DFT results

FrI4K3 [Cmmm] by PET-MAD-S 1.6 (machine-learned potential) -> bulk modulus 10 GPa
CGePb4Sn2 [R3m] by rev-vdW-DF2 -> bulk modulus 30 GPa
Co2GeLi [Fm-3m] by PET-OMAD-S (machine-learned potential) -> bulk modulus 165 GPa
CaGeTe2 [P4/mmm] by PET-MAD-S 1.6 (machine-learned potential) -> bulk modulus 45 GPa
Au3Te4V [P-43m] by LDA -> bulk modulus 32 GPa
Ta2SiB [P63/mmc] by PBEsol -> bulk modulus 217 GPa
As2BePb2Sb2Zn [P1] by PET-MAD-S 1.6 (machine-learned potential) -> bulk modulus 50 GPa
LaRb2S4Sc [P-3m1] by PBEsol -> bulk modulus 44 GPa
Al4Ca2S7Se [Pm] by PET-OMAD-S (machine-learned potential) -> bulk modulus 41 GPa
In5RuY [P4/mmm] by PET-MAD-S 1.6 (machine-learned potential) -> bulk modulus 71 GPa
Ga4S4TeSe [Imm2] by r2SCAN -> bulk modulus 31 GPa
Au3NbS3Te [R3m] by PET-OMat-S+D3(BJ) (machine-learned potential) -> bulk modulus 36 GPa
Na2S2Sr [P-3m1] by PET-MAD-S 1.6 (machine-learned potential) -> bulk modulus 40 GPa
O3SrTi [P21/m] by PBEsol -> bulk modulus 79 GPa [experiment: O3SrTi (tausonite, Pm-3m): bulk modulus 176 GPa (powder, isothermal, static compression)]
La2MgZn [P4/mmm] by MACE-MPA-0 (machine-learned potential) -> bulk modulus 39 GPa
GaSnYZn [Pmmm] by MACE-MPA-0 (machine-learned potential) -> bulk modulus 62 GPa
AlPt2Y [R-3m] by PBEsol -> bulk modulus 118 GPa
SrInGe [C2/m] by PBEsol -> bulk modulus 44 GPa
Ga2In2SeTe5 [Cm] by rVV10 -> bulk modulus 28 GPa
PdPtNi2Ge2 [P4mm] by PET-OMat-S (machine-learned potential) -> bulk modulus 172 GPa
Pt2AgCu5 [P4/mmm] by PBEsol -> bulk modulus 190 GPa
CaO5Sr4 [I4/m] by HSE06 -> bulk modulus 96 GPa
Al3PtSi2Zr3 [P-62m] by HSE06 -> bulk modulus 148 GPa
zinc-blende GeSi [F-43m], at 3 GPa by PBEsol -> bulk modulus 94 GPa
CdMg2Se4Zn [P3m1] by PET-OMat-S (machine-learned potential) -> bulk modulus 47 GPa
MgScHf [I4mm] by PBEsol -> bulk modulus 64 GPa
BaLaZn4 [F-43m] by HSE06 -> bulk modulus 42 GPa
Cd4MgSSe4 [Imm2] by PBEsol -> bulk modulus 53 GPa
Al3GeO8Sc [Cm] by MACE-MPA-0+D3(BJ) (machine-learned potential) -> bulk modulus 165 GPa
Nb3Co2In3 [P-62m] by PBEsol -> bulk modulus 158 GPa
AlPt2 [Cmc21] by MACE-MPA-0 (machine-learned potential) -> bulk modulus 179 GPa
Ag3LuBr6 [R3] by PBEsol -> bulk modulus 40 GPa